Calculated properties

Compound	System	Method	d_mean(Lu), bond length [angstrom]
Lu-substituted polar orthorhombic ZrO2 with Lu on 6.25% of cation sites and 1.56% of the O sites vacant to compensate it	(111) film, +2% biaxial strain, one Zr30Lu2O63 SQS	r2SCAN+rVV10	2.232